DFT results

Formula & Case & Method & Remark & Result \\
\hline
OH-covered SiO$_{2}$ (101) surface (α-cristobalite model) with 4.9 (Si-O)3Si-OH groups per nm² & etch step (*NH)2(*O)SiF + H2O(g) → (*NH)(*O)SiF(OH) + *NH2 (H2O breaking the Si-N back bond; NH in place of two of the site's O neighbours), 1.63 nm² cell & ωB97M-V//r2SCAN+rVV10 with a CCSD(T) cluster correction & r2SCAN+rVV10 missed its lab check on barriers & activation barrier relative to the adsorbed state 1.56 eV; TS energy relative to separated reactants 0.98 eV; E$_{a}$,reverse relative to an intermediate 1.03 eV \\
Rh(cyclo[CCHCHCHCH])(CO)2 adsorbed on Rh(111) precovered with 5.7 CO per nm² & 1.57 nm² cell & r2SCAN+rVV10//rev-vdW-DF2 & the same calculation in rev-vdW-DF2 missed its lab check on clean surfaces; the slab's lower magnetic state isn't used & formation energy relative to Rh(s), CH$_{4}$(g), H$_{2}$O(g) and H$_{2}$(g) 7.45 eV \\
amorphous In-Ga-Zn oxide (In:Ga:Zn = 2:1:2) & O atom (neighbours Ga at 1.85 Å (which has 4 O), Ga at 1.92 Å (5 O), Zn at 1.99 Å (4 O)), defect-free, quenched sample 3, 1 eV broadening, energy scale calibrated to ZnO's measured peak & LAK with a full core hole on r2SCAN geometries & not checked against measurements; a learned potential made the glass & O K-edge σ$_{abs}$ at peak 1 of 4 1.07 Mb; X-ray absorption cross-section σ at the 2nd of 4 O K-edge peaks 0.80 Mb; O K-edge XANES peak cross-section (peak 3 of 4) 0.68 Mb; O K-edge absorption cross section at the 4th of 4 peaks 0.37 Mb \\
gas-phase reaction Zr(NEt2)4 + NH3 → Zr(NH2)(NEt2)3 + HNEt2 & - & r2SCAN-D4//PBE0-D3(BJ) & not checked against measurements & molar enthalpy of reaction, Δ_rH_m, at 298 K -4.9 kJ mol⁻¹ \\
4H-polytype SiC(000-1) covered by H & reaction AlCH3(g) + H* → AlH(CH3)* (insertion in a surface bond) at a surface C atom, 0.98 nm² cell & transition-state theory on ωB97M-V//r2SCAN+rVV10 with a CCSD(T) cluster correction & not checked against measurements & log rate (base 10, s⁻¹ per free site) with the gas at 1 Torr as the initial state, at 1100 °C -3.0; log rate (base 10, s⁻¹ per free site) with the gas at 1 Torr as the initial state, at 1350 °C -2.0; log rate (base 10, s⁻¹ per free site) with the gas at 1 Torr as the initial state, at 1600 °C -1.1 \\
amorphous indium-gallium oxide (2:1 In:Ga) & O atom (neighbours Ga at 1.87 Å (which has 4 O), Ga at 1.88 Å (3 O), Ga at 2.10 Å (6 O); 2.67 Å from the defect) at an O vacancy (charge +1; the missing O was bonded to 2 In and 2 Ga; nearest metals Ga at 1.8 Å, In at 2.5 Å, Ga at 2.6 Å, In at 2.8 Å and Ga at 3.4 Å) & HSE06 on r2SCAN geometries & not checked against measurements; a learned potential made the glass; it may ionize in a larger cell; this form is never the stable one in HSE06 & ¹⁷O isotropic hyperfine coupling constant -85.0 MHz; smallest-magnitude principal value of the ¹⁷O hyperfine tensor -73.0 MHz; ¹⁷O hyperfine coupling A$_{yy}$ (intermediate-magnitude principal value) -74.0 MHz; ¹⁷O hyperfine principal value (largest in magnitude) -109 MHz \\
Si(100)-(2×1), with one F on each dimer atom & etch step (*Si)2(*SiF)Si• + HCl(g) → (*Si)2(*SiF)SiCl + H(g) (the dangling bond taking Cl from HCl), 1.18 nm² cell & RPBE//r2SCAN+rVV10 & r2SCAN+rVV10 missed its lab check on barriers; semilocal DFT tends to lower or remove radicals' barriers & activation barrier relative to the adsorbed reactants 0.78 eV; barrier height relative to the separated reactants 0.92 eV; reverse barrier from the adsorbed products 0.22 eV; max(E$_{later}$ − E$_{earlier}$) over all pairs of states on the reaction pathway, desorption included 0.92 eV \\
gas-phase dissociation ZrMeCl3 → ZrCl3 + CH3 & - & B2GP-PLYP-D3(BJ)//ωB97X-D3(BJ) & not checked against measurements & bond dissociation energy D_0 2.99 eV \\
carbon-depositing step CNH$_{2}$* → NH$_{2}$* + C* on the (111) face of nickel & - & rev-vdW-DF2 & not checked against measurements & ΔE$_{r}$ (each adsorbed species calculated separately) 0.64 eV \\
gas-phase dissociation SiCl2(NEtMe)⁻ → SiCl(NEtMe)⁻ + Cl & - & ωB97M-V//ωB97X-D3(BJ) & not checked against measurements & reaction energy for dissociation at 0 K 4.85 eV \\
amorphous Si$_{3}$N$_{4}$ with 4.3 NH$_{2}$ and 4.3 NH per 100 Å² of surface & reaction [C11H19O2]* + MoO2Cl2 → Cl* + [C11H19O2]MoO2Cl at a full inhibitor layer of 2,2,6,6-tetramethyl-3,5-heptanedione (enol) (bound by Hthd + NH2* → C11H19O2* + NH3; 1.7 per nm²), less one molecule per cell,, 1.16 nm² cell, gas at 10 Pa & transition-state theory on optB88-vdW//r2SCAN+rVV10 & not checked against measurements; its edge-sharing tetrahedra may be unusually reactive; one patch of a glass that a learned potential made; the reference layer relaxed to a lower form; the slab has a lower form; with estimated vibrations & lg(r$_{net}$ / s⁻¹) per site, competing pathways excluded, T = 250 °C -15.9; lg(r$_{net}$ / s⁻¹) per site, competing pathways excluded, T = 400 °C -12.4; lg(r$_{net}$ / s⁻¹) per site, competing pathways excluded, T = 550 °C -10.1 \\
the reaction B2* → 2 B* on Ru/Si-terminated CsCl-type RuSi(110) & - & harmonic transition-state theory on r2SCAN+rVV10//rev-vdW-DF2 & the same calculation in rev-vdW-DF2 missed its lab check on barriers & log10(k$_{f}$/s⁻¹) at 200 °C 5.6; log10(k$_{f}$/s⁻¹) at 300 °C 6.9; log10(k$_{f}$/s⁻¹) at 400 °C 7.8; 300 °C reverse rate constant per site at unit coverages, log10(k/s⁻¹) 10.2 \\